| Formula | Case | Method | Remark | ΔE_ads for the molecularly adsorbed state (negative = stable) [eV] |
|---|---|---|---|---|
| amorphous SiO2 with 4.1 OH per 100 Å² of surface | bis(ethylcyclopentadienyl)ruthenium adsorbed on a full inhibitor layer of butyl(dimethylamino)dimethylsilane (bound by SiMe2(nBu)(NMe2) + H* → SiC6H15* + C2H7N; 2.1 per nm²), less one molecule per cell,, cell footprint 1.45 nm² | ωB97M-V//r2SCAN+rVV10 | not checked against measurements; one patch of a glass that a learned potential made; the slab has a lower form | -1.24 |
| amorphous Si3N4 with 4.3×10¹⁴ cm⁻² NH2 and 4.3×10¹⁴ cm⁻² NH | tetrakis(dimethylamido)hafnium adsorbed on a full inhibitor layer of CF3COOH (bound by CF3COOH + NH2* → C2O2F3* + NH3; 3.4 per nm²), cell footprint 1.16 nm² | ωB97M-V//r2SCAN+rVV10 | not checked against measurements; one patch of a glass that a learned potential made; the slab has a lower form | -0.90 |
| bare Ru(0001) | tricarbonyl(2,3-dimethylbutadiene)ruthenium adsorbed on a full inhibitor layer of acetylacetone (enol) (bound by Hacac → C5H7O2* + ½ H2; 2.5 per nm²), 1.57 nm² cell | rev-vdW-DF2//r2SCAN+rVV10 | not checked against measurements; it binds more strongly between the inhibitors | -0.66 |
| bare TiN(100) surface | bis(ethylcyclopentadienyl)ruthenium adsorbed on a full inhibitor layer of 1,3-dimethylimidazol-2-ylidene (bound by IMe → C5H7N2* + ½ H2; 3.4 per nm²), cell footprint 1.78 nm² | r2SCAN+rVV10 | not checked against measurements; its electronic state is in doubt | -0.83 |